First-principles data

We ran hybrid DFT (HSE06) on a complex of F at an interstitial site and a Mn substitutional on Ga in gallium(III) nitride (charge state +2, total spin 1/2, point group approx. Cs) (remark: may be spin-contaminated) and found that its summed spin population Σρ(F) is -0.06 electrons, its summed spin population Σρ(Ga) is 0.05 electrons, its summed spin population Σρ(Mn) is 1.72 electrons and its summed spin population Σρ(N) is -0.71 electrons.
We ran DFT (r2SCAN) on Pd dissolved in niobium trialuminide (No. 139) (chemical potentials bounded by the elemental phases or spontaneous vacancy formation, competing compounds not considered) (remark: this method missed its lab check) and found that its equilibrium activation energy for diffusion by the Al vacancy mechanism, relative to its most stable site (Nb-rich limit) is 3.96 eV and its equilibrium activation energy Q for diffusion via Al vacancies in the Al-rich limit, measured from its lowest-energy site is 5.72 eV.
We ran r2SCAN+rVV10 on rescaled rev-vdW-DF2 geometries on inward diffusion of Cl at the Ni/Si-terminated NiSi(111) surface (axes b < a < c, 1.3 Cl atoms/nm², from its most stable site on the surface to that 2.15 to 4.3 Å deep) (remark: not checked against measurements; a whole plane shifted sideways, so it may depend on the slab's size; the saddle leads to a state with a displaced host atom) and found that its overall energy barrier without zero-point correction is 7.42 eV.
When an H atom (neighbours Zn at 1.81 Å (which has 3 O), In at 1.85 Å (4 O); nearest O at 2.52 and 2.64 Å) at interstitial H (charge -1; as H on metal; nearest metals Zn at 1.8 Å, In at 1.9 Å, Zn at 2.3 Å, Zn at 2.9 Å and In at 3.5 Å) in amorphous indium zinc oxide with an atomic In:Zn ratio of 2:1 is calculated with LAK on r2SCAN geometries (remark: such values missed their lab check, which had only other elements; a learned potential made the glass; usually not the lowest form at this charge), the C_Q (e²qQ/h) of ²H is 0.061 MHz and the EFG asymmetry parameter η is 0.23.
When the gas-phase proton-transfer reaction Pt(CH₃)₂(CO)₂ + CH₃CH₂OH → Pt(CH₃CH₂O)(CH₃)(CO)₂ + CH₄ is calculated with ωB97X-D3(BJ), the reaction entropy change ΔS at 298 K and a pressure of 1 bar is -43.6 J/(mol K) and the ΔZPE_rxn is -2.5 kJ mol⁻¹.
We ran r2SCAN+rVV10 on La/Nb co-substituted Pca2₁ HfO₂ (La on 6.25% of cation sites, Nb on 6.25% of cation sites) ((001) film, equibiaxial strain -2%, one SQS realization (Hf₂₈La₂Nb₂O₆₄), lowest unconstrained path found for polarization switching in 32 f.u.) (remark: not checked against measurements) and found that its polarisation switching barrier is 32.1 meV per formula unit.
We ran r2SCAN+rVV10 on an In adatom on Al(100) (remark: this method missed its lab check on barriers) and found that its Ed (hopping, easiest direction) is 0.305 eV and its surface exchange barrier is 0.549 eV.
When a Ga atom (bonded to 5 O; 2.60 Å from the defect) at an O vacancy holding two H (charge +2; as one H on metal and a hydroxyl; the missing O was bonded to 3 Ga; nearest metals Ga at 1.9 Å, Ga at 2.0 Å, Ga at 2.4 Å, In at 3.3 Å and Ga at 3.3 Å) in amorphous indium gallium oxide with an atomic In:Ga ratio of 1:1 is calculated with LAK on r2SCAN geometries (remark: such values missed their lab check; a learned potential made the glass), the ⁷¹Ga quadrupolar coupling constant C_Q is 17.9 MHz.
When gaseous PH2(NMe2) (name: (dimethylamino)phosphine) is calculated with binary-encounter-Bethe (BEB) theory on G0W0 levels//ωB97X-D3(BJ) (remark: not checked against measurements), the total electron-impact ionization cross section Q_ion(70 eV) is 12.9 Å², the total electron-impact ionization cross section Q_ion(100 eV) is 12.4 Å², the total electron-impact ionization cross section Q_ion(200 eV) is 9.63 Å², the total electron-impact ionization cross section Q_ion(500 eV) is 5.54 Å² and the total electron-impact ionization cross section Q_ion(1000 eV) is 3.33 Å².
We ran DD-r2SCAN on a complex of H at an interstitial site and a Sc substitutional on Mg in magnesia (ground-state configuration in each charge state) (remark: the pair may not be bound; not checked against measurements) and found that its transition level (2+/0) above Ev is 5.16 eV, its dε(+2/0)/dP, referenced to the VBM is 2 meV/GPa and its pressure coefficient of EC − ε(+2/0) is 63 meV/GPa.
We ran DD-r2SCAN on a complex of a Ta substitutional on Hf and a N substitutional on O in monoclinic hafnia (3-fold Hf-coordinated O site, mean distance 2.08 Å, total magnetic moment 1 μB for q = +3 and 0 μB for q = +2, metastable configuration for q = +2) (remark: one charge is never the lowest (negative U); the pair isn't bound at some charges; such values missed their lab check) and found that its Franck–Condon shift dFC in charge state +3, from the geometry of charge state +2 is 1.36 eV, its electron–phonon coupling strength (Huang–Rhys factor) in charge state +3, from the geometry of charge state +2 is 36, its ħΩ (charge +3, +3/+2 configuration coordinate) is 33 meV, its Franck–Condon shift dFC in charge state +2, from the geometry of charge state +3 is 1.33 eV, its electron–phonon coupling strength (Huang–Rhys factor) in charge state +2, from the geometry of charge state +3 is 36 and its ħΩ (charge +2, +3/+2 configuration coordinate) is 32 meV.
We ran r2SCAN+rVV10 on rev-vdW-DF2 geometries on an ordered monolayer of the alkene C9H10 (Si-H* + R-CH=CH2 → Si-CH2CH2R*, R = benzyl) on hydrogen-terminated silicon (111) surface with a single hydrogen atom on every outermost silicon atom (packing density 3.13 molecules/nm², 2 per supercell) (remark: this kind of calculation missed its lab check; such changes were mostly too negative) and found that its coating-induced work function change Δφ from the vacuum level shift under flat-band conditions is -0.43 eV.
When Ga hopping between interstitial positions in ruthenium monosilicide (No. 221) is calculated with DFT (r2SCAN), the magnetic moment of Ga in the lowest-energy state is 0 μ_B, the defect relaxation volume in the ground state is 26.1 Å^3, the d_min(Ga-Ru) in the lowest-energy configuration is 2.59 Å and the d_min(Ga-Si) in the lowest-energy configuration is 2.70 Å.
When a vacancy of Si next to interstitial H in 4H-SiC (P63mc) (on the quasi-cubic site of Si, net spin 1 μB at charge -2 and 0 μB at charge -3) is calculated with HISS (remark: this method missed its lab check), the triple acceptor level (2−/3−) above Ev is 2.99 eV and the triple acceptor level (2−/3−) below Ec is 0.69 eV.
When HI* dissociation into H* and I* on PF₃-covered Ru(0001) (PF₃ coverage 2.9 nm⁻²) (simulation cell of 1.02 nm² in the surface plane) is calculated with r2SCAN+rVV10//rev-vdW-DF2 (remark: the same calculation in rev-vdW-DF2 missed its lab check on clean surfaces' barriers; the saddle is mainly another motion than the bond's breaking), the intrinsic activation energy of the surface step, from the adsorbed reactant is 0.03 eV and the transition-state energy relative to the separately adsorbed products is 2.32 eV.
We ran DFT (r2SCAN) on beryllium-doped Hf₀.₅Zr₀.₅O₂ in the polar Pca2_1 phase, Be on 3.12% of cation sites with compensating V_O on 1.56% of O sites ((111) film, equibiaxial strain +2%, one SQS realization (Zr₁₆Hf₁₅BeO₆₃), lowest unconstrained path found for polarization switching in 32 f.u.) (remark: not checked against measurements; the saddle is unconfirmed) and found that its polarisation switching barrier is 19.7 meV per formula unit.
When an Er substitutional on Zr in zirconium dioxide (No. 137) is calculated with hybrid DFT (HSE06) (remark: not checked against measurements), the maximum stable charge state is 1 e and the lowest stable defect charge state is -1 e.
When an O dangling bond (backed by one Si) with added F near the interface of SiO2 on Si(001) (model 3) (in the amorphous SiO₂, 5.4 Å away from interface 1) is calculated with hybrid DFT (HSE06) (remark: one site in one model; the site was built around H, so may be tight; a lower structure may be missing; the passivant doesn't stay bonded at the defect; the defect moves or rebonds away from this site; not checked against measurements), the reaction energy ΔE for passivation with a reservoir of F₂ molecules (Fermi level in the middle of the silicon band gap, negative when exothermic) is -1.56 eV and the defect passivation energy with HF as the reactant and 1/2 H₂ as the byproduct (Fermi energy at the center of the silicon bandgap, negative if exothermic) is 1.35 eV.
We ran r2SCAN on HSE06 geometries on a complex of a Li substitutional on Al and a Ga substitutional on Al in aluminum nitride (charge +1, spin 3/2, about Cs symmetry, nucleus: Al with 4 N at 1.87 to 1.89 Å, 1.89 Å from the atom with the most spin, mean of 2 alike) (remark: the isotropic part lacks core polarization) and found that its isotropic component of the aluminum-27 hyperfine interaction is -8.52 MHz and its ²⁷Al dipolar hyperfine coupling b (A∥ = a_iso + 2b) is 0.33 MHz.
We ran G0W0@ωB97X-D3(BJ)//ωB97X-D3(BJ) on gaseous CoOBr (name: bromooxocobalt) (remark: not checked against measurements) and found that its vertical ionization energy from occupied level 7 (counted from the HOMO, degenerate levels as one) is 12.5 eV, its vertical ionization energy from occupied level 8 (counted from the HOMO, degenerate levels as one) is 12.6 eV, its vertical ionization energy from occupied level 9 (counted from the HOMO, degenerate levels as one) is 13.9 eV, its vertical ionization energy from occupied level 10 (counted from the HOMO, degenerate levels as one) is 14.4 eV, its vertical ionization energy from occupied level 11 (counted from the HOMO, degenerate levels as one) is 15.4 eV and its vertical ionization energy from occupied level 12 (counted from the HOMO, degenerate levels as one) is 15.9 eV.
When La on Ge's site in cristobalite-like GeSe2 (I-42d) is calculated with DD-RSH-CAM, the off-center distance of the La dopant, charge state +1 is 2.46 Å.
When Co on Ti's site in anatase TiO2 (I41/amd) (charge +2, spin 3/2, about C1 symmetry, nucleus: O with 3 Ti at 1.91 to 2.00 Å, 4.21 Å from the atom with the most spin, mean of 2 alike) is calculated with hybrid DFT (HSE06) (remark: a lower, rearranged state exists), the ¹⁷O principal hyperfine coupling constant (smallest in magnitude) is -0.48 MHz, the oxygen-17 hyperfine interaction tensor eigenvalue with the middle absolute value is -0.52 MHz, the ¹⁷O principal hyperfine coupling constant (largest in magnitude) is -6.01 MHz and the core spin-polarisation contribution to A_iso(¹⁷O) is 1.43 MHz.
We ran HSE06 ΔSCF on r2SCAN+rVV10 geometries on an O atom (in C5H4F3O2, which has no bond to the surface; bonded to C; accepting 2 H bonds from N; one of 2 alike) of reacted trifluoroacetylacetone (enol) (split into C5H4F3O2 (with no bond to the surface) and H (on N)) on NH₂/NH-terminated β-Si₃N₄(0001) with 6.0 NH₂ nm⁻² and 6.0 NH nm⁻² (adsorbed at a surface density of 0.67 × 10¹⁴ per cm²) (remark: its lab check passed, but had no case like this; other products may be lower) and found that its BE(O 1s) relative to E_vac of the surface prior to adsorption (single-line experimental calibration) is 534.90 eV.
We ran DFT (r2SCAN) on an O atom (bonded to 3 Ga at 1.85 to 1.89 Å) in am-Ga₂O₃ (defect-free, melt-quenched sample 5) (remark: such values missed their lab check; a learned potential made the glass) and found that its nuclear quadrupole coupling constant C_Q of ¹⁷O is 5.60 MHz and its EFG asymmetry parameter η is 0.25.
When the reaction Hf(cyclo[CCHCHCHCH])Cp(NH)Cl* → Hf(cyclo[CCHCHCHCH])(NH)Cl* + (Cp)* on Hf/N-terminated HfN(100) is calculated with rev-vdW-DF2 (remark: this method puts whole depositions too far uphill), the reaction energy with each species adsorbed separately is -0.41 eV.
We ran r2SCAN+rVV10 on the reaction Si-CH3 + H2S → Si-SH + CH4 of one molecule with one Si-CH3 bond in amorphous SiC:H with a hydrogen content of 42 at.% (simulation cell Si₄₀C₄₄H₆₀) (at a typical 1.89 Å Si–C bond (attacked Si with CN = 4 to C, leaving C bound to 3 H + 1 Si, angles 111°, 111° and 112° to the bond), at the saddle point) (remark: the glass is a bond-switching model) and found that its imaginary-mode wavenumber with the rest of the host held rigid is 129 1/cm, its Si···C separation of the attacked centre and the leaving atom is 2.42 Å, its r(Si_attacked–S_molecule) is 3.92 Å, its interatomic distance between the reacting molecule's S and the migrating H is 2.21 Å and its distance d(C–H) between the leaving and transferred atoms is 1.14 Å.
We ran PBEsol on r2SCAN geometries on the O knock-on in disilicon dinitride oxide (sinoite-type, c < b < a setting, 2-coordinated by Si, 200-atom cell, T = 0 K, PKA direction ~3° from [001], 79° from the closest bond direction, passing 0.2 Å from the O atom 4.8 Å ahead, one run, E_PKA = 17.2 eV) (remark: not checked against measurements) and found that its total formation energy of the relaxed residual defects is 7.91 eV.
We ran DFT (r2SCAN) on an O atom (bonded to 2 In and 1 Zn at 1.93 to 2.20 Å) in a-InGaZnO (In:Ga:Zn = 2:1:2) (defect-free, melt-quenched sample 6) (remark: such values missed their lab check; a learned potential made the glass) and found that its nuclear quadrupole coupling constant C_Q of ¹⁷O is 5.64 MHz and its EFG asymmetry parameter η is 0.52.
When K at an interstitial site in cubic aluminium phosphide is calculated with HSE06 + a hydrogenic model with r2SCAN's band mass (remark: a lower state may be missing; this method missed its lab check), the donor level (+/0) above Ev is 2.23 eV and the donor level (+/0) below Ec is 0.05 eV.
We ran r2SCAN+rVV10 on the reaction Si-O + HCl → Si-Cl + H-O of one molecule with one Si-O bond in Al₂SiO₅ in non-crystalline form (at one 1.57 Å bond chosen for a low-energy saddle point, where the Si under attack has 4 O neighbours and the leaving O has 1 Si and 1 Al, its other bond lying at 134° to this one) (remark: a learned potential made the glass; other bonds change too; includes a lasting rearrangement of the glass) and found that its zero-point correction ΔE_ZPE for the intact molecule adjacent to the bond before reaction (vs. isolated molecule and pristine glass) is 0.06 eV.
We ran harmonic transition-state theory on r2SCAN+rVV10//rev-vdW-DF2 on the reaction Ir(CH2CHCH)* → Ir* + CH2CHCH* on Al/Ir-terminated IrAl(110) precovered with 5.9 Al(CH3) per nm² (1.02 nm² cell) (remark: the same calculation in rev-vdW-DF2 missed its lab check on clean surfaces' barriers; the saddle is mainly another motion than the bond's breaking) and found that its log10 of the reverse rate constant in s⁻¹ at 300 °C, per site at unit coverages is 4.1.
We ran r2SCAN on r2SCAN+rVV10 geometries on an O atom (in CH4GaO; bonded to H and Ga, and to Zn of the surface) of the adsorbed product of the step O-GaMe2* + H2O → O-GaMe(OH)* + CH4 (earlier: GaMe3 binds at O-H and loses Me as CH4) on hydroxylated wurtzite ZnO(0001) surface with 5.6 OH per nm² in bridge sites (adsorbed at a surface density of 0.92 × 10¹⁴ per cm²) (remark: the slab has an unscreened polarization field; the product may have lower forms) and found that its ground-state Bader charge of O is -1.29 e, its atoms-in-molecules (AIM) charge on O with the core vacancy present and its charge counted is -0.81 e and its increase in the adsorbate's Bader electron population with the core hole (an overestimate of the charge transfer) is 0.25.